According to HSE06, KCdSbBr5Cl (P1) (remark: doubtful: it includes the strain energy of another functional's geometry) has an alloy formation enthalpy from the P312 parent compounds KCdSbCl6 and KCdSbBr6 of 0.335 meV atom⁻¹.
According to HSE06, Rb3In2I5 (C2/m) has a crystallographic density Dx of 3.848 g/cc, an average distance from each atom to its closest neighbor of 3.595 angstrom, a lattice parameter along the a axis of 17.07 angstrom, a b-axis length of 5.158 angstrom, a cell parameter along the c axis of 12.60 angstrom and a conventional-cell β of 119.3 °.
At the LDA level, KMg4Bi3 (P4/mmm) shows a ΔEf of -0.37 eV/atom.
At the DD-PBE0+SOC level, ZnTeO4 (P2/c) (+3.6% biaxial strain in the (010) plane) shows a calculated Eg^dir of 3.215 eV.
According to HSE06, CaCu5Si (P4/mmm) (remark: doubtful: it includes the strain energy of another functional's geometry) has a ΔEf of 0.14 eV/atom.
At the PET-OMat-S (machine-learned potential) level, TaRu2Co (P4/mmm) shows a volume per atom of 13.9 Å³/atom.
According to r²SCAN+SOC, CuZn2Ga (P6_3/mmc) has a D(E) averaged from about 0.2 eV below to about 0.2 eV above EF of 0.267 states/eV per atom.
According to r2SCAN, RhPd2In3 (P4/mmm) has a lattice parameter along the a axis of 3.200 angstrom, a cell parameter along the c axis of 10.02 angstrom, a crystallographic density Dx of 10.68 g/cc and an average distance from each atom to its closest neighbor of 2.805 angstrom.
At the r2SCAN level, Sr4Zn (I4/mmm) shows a C33 of 28.85 GPa, a C44 of 10.21 GPa, a polycrystalline Poisson's ratio ν (Hill average) of 0.238, a longitudinal acoustic velocity (polycrystalline average) of 3.084 km s⁻¹, a transverse sound velocity vt of the polycrystalline aggregate of 1.808 km s⁻¹ and a ΘD (elastic) of 168.2 K.
At the r2SCAN level, PtAgCu2 (I4/mmm) shows a D(E) averaged from about 0.2 eV below to about 0.2 eV above EF of 0.257 states/eV per atom, an average vF of 9.340 10⁵ m/s, an unscreened plasma energy averaged over polarisation directions of 6.565 eV, a Drude ħω_p (ab-plane component) of 6.212 eV, a Drude plasma frequency for light polarized along c of 7.219 eV and a ρ × λ (directional average) of 10.90 10⁻¹⁶ Ω m².
According to r2SCAN, VB2 (R-3m) has a C13 of 89.19 GPa, a C33 of 752.9 GPa, a C44 of 234.7 GPa, a polycrystalline Poisson's ratio ν (Hill average) of 0.200, a longitudinal acoustic velocity (polycrystalline average) of 10.43 km s⁻¹ and a transverse sound velocity vt of the polycrystalline aggregate of 6.388 km s⁻¹.
At the HSEsol level, Ga3N2As (P3m1) shows a volume per atom of 14.3 Å³/atom.
At the HSE06 level, La2YO3 (P-3m1) (-1.2% biaxial strain in the (0001) plane) shows a softest optical mode frequency at q = 0 (negative if unstable) of 102.8 1/cm.
At the r2SCAN level, Cu4Al (C2/m) shows a volume per atom of 11.9 Å³/atom.
According to LDA, Mg2HgN2 (C2/m) has a calculated VBM–CBM gap of 0.85 eV.
According to HSEsol, Al5Sb3As2 (Cm) (+1.5% biaxial strain in the (001) plane) has a calculated Eg^dir of 1.874 eV.
According to PBEsol+DMFT, Hf5TiS6 (P-62m) (+1% biaxial strain in the (0001) plane) has a largest persistent d-electron local moment in the paramagnet of 0.000 μ_B, a highest instantaneous on-site magnetic moment of the d electrons of 1.577 μ_B and a quasiparticle mass renormalisation of 1.042.
At the WC level, Al3PAsSb (C222) shows a calculated Eg^dir of 1.009 eV.
At the AK13 level, CsIrS2 (P-3m1) shows a calculated Eg^dir of 2.055 eV.
At the MVS level, Cs2Rb2NaLi3S4 (Fmm2) shows a calculated Eg^dir of 3.732 eV.
According to PET-OMAD-S (machine-learned potential), Ga4B3Sb7 (R3m) (remark: metallic, and in good metals electrons carry most of the heat; the lattice part leaves out scattering by electrons, so may be too high) has a softest optical mode frequency at q = 0 (negative if unstable) of 26.12 1/cm, an orientation-averaged phonon thermal conductivity at 300 K of 17.51 W/(m·K), a lattice thermal conductivity perpendicular to the c axis at 300 K of 20.30 W/(m·K), a lattice thermal conductivity parallel to c (300 K) of 11.92 W/(m·K) and an average lattice thermal conductivity of the isotopically pure crystal at 300 K of 18.06 W/(m·K).
At the r2SCAN level, Sr2TlInBr6 (R3) shows a lattice parameter along the a axis of 8.148 angstrom, a cell parameter along the c axis of 20.41 angstrom, a crystallographic density Dx of 4.133 g/cc, an average distance from each atom to its closest neighbor of 3.089 angstrom and an average distance between Br and its 4 nearest neighbours of 3.200 angstrom.
At the r2SCAN level, Ti3InO (Pm-3m) shows a net magnetic moment μ of 0.61 μB/atom.
At the PBEsol level, BaAl3Si (I4mm) shows a C33 of 96.47 GPa, a C44 of 56.02 GPa, a highest Γ-point phonon frequency of the simulation cell of 339.0 1/cm, a polycrystalline Poisson's ratio ν (Hill average) of 0.255, a longitudinal acoustic velocity (polycrystalline average) of 5.323 km s⁻¹ and a transverse sound velocity vt of the polycrystalline aggregate of 3.051 km s⁻¹.